Calculated properties

When 4H-Ag (+1.2% uniaxial strain along [11-20]) is calculated with HSE06, the D(E) averaged from about 0.2 eV below to about 0.2 eV above EF is 0.238 states/eV per atom, the mean Fermi velocity ⟨vF⟩ is 14.82 10⁵ m/s, the E_strain is 0.443 meV atom⁻¹ and the uniaxial normal stress (compression negative) is 0.800 GPa.
We ran rVV10 on Ge2STe3 (space group Cm) (+0.8% biaxial strain in the (001) plane) (remark: doubtful: a label or description may not fit the structure that was computed) and found that its D(E) averaged from about 0.2 eV below to about 0.2 eV above EF is 0.412 states/eV per atom, its E_strain is 0.603 meV atom⁻¹ and its mean biaxial stress (tension positive) is 0.378 GPa.
We ran LDA on VPdGa2 (space group P4/mmm) (on the lattice of VNiGa2) and found that its D(E) averaged from about 0.2 eV below to about 0.2 eV above EF is 0.511 states/eV per atom and its mean Fermi velocity ⟨vF⟩ is 3.904 10⁵ m/s.
We ran LDA on MgZrAuZn (space group F-43m) and found that its D(E) averaged from about 0.2 eV below to about 0.2 eV above EF is 0.403 states/eV per atom and its mean Fermi velocity ⟨vF⟩ is 5.715 10⁵ m/s.
When TaAgGe2 (space group P4/nmm) is calculated with r2SCAN+SOC, the D(E) averaged from about 0.2 eV below to about 0.2 eV above EF is 0.287 states/eV per atom.
When Sn3Si4C3 (space group R3m) is calculated with r2SCAN, the D(E) averaged from about 0.2 eV below to about 0.2 eV above EF is 0.168 states/eV per atom.
When HfTiPd2W2 (space group Imm2) (+1.5% uniaxial strain along [010]) is calculated with PBEsol, the D(E) averaged from about 0.2 eV below to about 0.2 eV above EF is 1.117 states/eV per atom, the E_strain is 3.369 meV atom⁻¹ and the uniaxial normal stress (compression negative) is 3.823 GPa.
When NiPd5GeSi2 (space group Amm2) is calculated with r2SCAN, the D(E) averaged from about 0.2 eV below to about 0.2 eV above EF is 0.209 states/eV per atom.